r²SCAN run on BaRuTaO6 (space group P312, trigonal) finished: ∂E_g/∂p = -1.6 meV/GPa, calculated band gap volume deformation potential = 0.15 eV, calculated volume deformation potential of the minimum direct band gap = -0.03 eV, volume dependence of the magnetic moment, ∂ln m/∂ln V = 0.04, incompressibility K = 90.2 GPa
r²SCAN run on TaNbZn2 (space group P4/mmm, tetragonal) finished: bulk resistivity times mean free path along the axis where the product is largest = 24.0 ×10⁻¹⁶ Ω m²
r²SCAN+rVV10 run on TlCeAgS3 (space group Cmcm, orthorhombic) finished: energy above hull (E_hull) = 0.0 meV/atom, atomisation energy per atom = 4.39 eV atom⁻¹, crystallographic density D_x = 6.21 g/cc, formation enthalpy with spin-orbit coupling = -1.178 eV atom⁻¹
r²SCAN run on Sr3CaZn4 (space group P4/mmm) finished: perceptual lightness L* = 82, a* coordinate in CIELAB color space = -2, CIELAB yellow-blue coordinate b* = 1, CIELAB chroma C* = 2
r²SCAN run on Ag2CoV2S6 (space group C2/m) finished: valence-band effective DOS at 300 K = 3.4e+20 cm^-3, splitting between the top valence band and the next same-spin band = 0.00 eV, splitting between the highest spin-up and highest spin-down valence states = 0.02 eV
r²SCAN run on CaYS2 (space group P4/mmm, tetragonal) finished: EFG tensor eigenvalue V_zz for Ca = 0.22 ×10²¹ V/m², η of the EFG at Ca = 0.00, magnitude of the Ca quadrupole coupling constant = 0.218 MHz, highest nuclear quadrupole resonance frequency of calcium = 0.047 MHz, EFG tensor eigenvalue V_zz for Y = 0.10 ×10²¹ V/m², η of the EFG at Y = 0.00
r²SCAN+rVV10 run on Ag6InBr12 (space group R-3) (remark: metallic, and in good metals electrons carry most of the heat) finished: Pugh's ratio B/G = 3.33, speed of sound (longitudinal) = 2.74 km/s, S-wave velocity V_S = 1.27 km/s, average sound velocity = 1.43 km/s, T_D = 141 K, theoretical minimum κ_L = 0.32 W m⁻¹ K⁻¹
r²SCAN+rVV10 run on Tl2HfI5Br (space group I4mm, tetragonal) finished: formation enthalpy = -0.96 eV atom⁻¹
r²SCAN run on Mg2Rh6C (space group Fm-3m, cubic) finished: calculated band gap E_g = 0.00 eV
r²SCAN run on Co4PdPt5 (space group P4/mmm, tetragonal) finished: absorption cross section per unit volume of a small sphere in water from 400 to 700 nm = 12 μm²/μm³, absorption cross section per unit volume of a small sphere in water from 700 to 1350 nm = 3.4 μm²/μm³
r²SCAN+rVV10 run on Y3ScSb4 (space group Cmmm) finished: Sc–Sb nearest-neighbor distance = 2.99 Å, Y–Sb nearest-neighbor distance = 3.05 Å
HSE run on Li6USe6 (space group R-3m, rhombohedral) finished: calculated band gap E_g = 1.64 eV
r²SCAN shifted to the HSE06 gap run on GdCuOSe (space group P4/nmm, tetragonal) finished: calculated absorption edge offset above E_g = 0.05 eV, E_onset (direct absorption, α = 10/μm) = 3.14 eV, 589 nm absorption coefficient due to k-conserving transitions = 0.00 per μm, limiting efficiency of a 0.5-micrometre-thick solar cell based on the direct absorption spectrum = 11.9 %
r²SCAN run on Bi3AlMo2O12 (space group C2/c) finished: Mo–O nearest-neighbor distance = 1.75 Å, Al–O nearest-neighbor distance = 1.79 Å, Bi–O nearest-neighbor distance = 2.22 Å
r²SCAN run on Ca2Zn4SnGe3 (space group P-4m2) finished: ε″ (interband, 0.5 eV) = 40, ε″ (interband, 0.75 eV) = 23, ε″ (interband, 1 eV) = 13, ε″ (interband, 1.25 eV) = 11, ε″ (interband, 1.5 eV) = 11, ε″ (interband, 2 eV) = 22
r²SCAN run on Na2SiS3 (space group P21/c, monoclinic) finished: mean net atomic charge of Na from Bader analysis = 0.87 e, mean net atomic charge of Si from Bader analysis = 2.69 e, mean net atomic charge of S from Bader analysis = -1.48 e
r²SCAN run on CaMg2Pd3 (space group P4/mmm) finished: formation enthalpy = -0.66 eV atom⁻¹
r²SCAN run on Sc2Fe2C3 (space group C2/m, monoclinic) finished: C46 = -13.2 GPa
r²SCAN+rVV10 run on K2Ag2Te3 (space group Cmcm, orthorhombic) finished: Te 5p PDOS per atom integrated over occupied states = 4.8, occupied Te 5p band center relative to the Fermi level = -2.64 eV
r²SCAN run on PdBe4Al (space group F-43m, cubic) finished: real part of the dielectric function at 633 nm = 11, ε″(633 nm) = 9.7
r²SCAN+U run on Ni13Al4Sb2Si2O28 (space group C2/m) finished: valence band edge splitting ΔE_v between spin channels = 0.13 eV, conduction band edge splitting ΔE_c between spin channels = 0.15 eV
r²SCAN run on Ti6Ir5Zn (space group C2/m, monoclinic) finished: ω_p = 2.43 eV, r.m.s. Fermi speed = 2.89 ×10⁵ m/s, resistivity–mean free path product (ρλ) = 25.5 ×10⁻¹⁶ Ω m², ħω_p,min = 1.94 eV, maximum plasma frequency = 2.87 eV, ρλ along the most favorable axis = 18.7 ×10⁻¹⁶ Ω m²
r²SCAN run on La6Ga2Sn (space group Immm, orthorhombic) finished: C44 = 19.1 GPa, C55 = 13.9 GPa, C66 = 15.9 GPa
r²SCAN run on Ca2Pd12P7 (space group P-3, trigonal) finished: V/N = 15.6 Å3/atom
r²SCAN+rVV10 run on C12H16K2N12O16Zn (space group C2/m, monoclinic) finished: C44 = 2.0 GPa, C55 = 7.4 GPa, C66 = 19.9 GPa, C15 = -3.6 GPa, C25 = 0.3 GPa, C35 = 0.6 GPa
r²SCAN+U run on Cu2Mn3O8 (space group C2/m) finished: m_e* = 4.00 m₀
r²SCAN+rVV10 run on C10H8ClN3O4 (space group P-1, triclinic) finished: mean net atomic charge of C from Bader analysis = 0.52 e, mean net atomic charge of H from Bader analysis = 0.09 e, mean net atomic charge of O from Bader analysis = -0.85 e, mean net atomic charge of N from Bader analysis = -0.78 e, mean net atomic charge of Cl from Bader analysis = -0.15 e
r²SCAN run on Ca2Ga7Ge (space group P-4m2) finished: unscreened free-carrier plasma energy ħω_p = 5.59 eV, unscreened plasma energy (minimum over polarisation directions) = 2.13 eV, lowest plasmon energy = 13.50 eV, solar absorptance of an opaque sample = 36 %, visible light transmission (VLT) through a 10 nm film = 15 %, width of the energy range where the principal components of Re ε differ in sign = 0.10 eV
r²SCAN run on La3Cu8Ga3 (space group C2/m, monoclinic) finished: ε″ (interband, 0.5 eV) = 86, ε″ (interband, 0.75 eV) = 61, ε″ (interband, 1 eV) = 48, ε″ (interband, 1.25 eV) = 31, ε″ (interband, 1.5 eV) = 23, ε″ (interband, 2 eV) = 17
r²SCAN+rVV10 run on C3H7NO2 (space group P212121, orthorhombic) finished: N 2p PDOS per atom integrated over occupied states = 3.6, nitrogen 2p band centre (filled states only, valence band top at zero) = -6.61 eV
r²SCAN+rVV10 run on Sn2GeS4 (space group P21/m, monoclinic) finished: S 3p PDOS per atom integrated over occupied states = 4.6, sulfur 3p band centre (filled states only, valence band top at zero) = -2.60 eV
r²SCAN+rVV10 shifted to the HSE06 gap run on CsBaNbS4 (space group P21/m, monoclinic) finished: E_onset (direct absorption, α = 1/μm) = 3.46 eV, calculated absorption edge offset above E_g = 0.23 eV, E_onset (direct absorption, α = 10/μm) = 3.60 eV, 589 nm absorption coefficient due to k-conserving transitions = 0.00 per μm, limiting efficiency of a 0.5-micrometre-thick solar cell based on the direct absorption spectrum = 1.5 %